First-principles data

| Formula | Space group | Method | Mean distance from the Cd site to its 3 nearest neighbours [Å] |
|---|---|---|---|
| monoclinic Cd2BN2Cl | C2/c | r²SCAN | 2.228 |
| monoclinic Mg2CdN2 | C2/m | r²SCAN | 2.243 |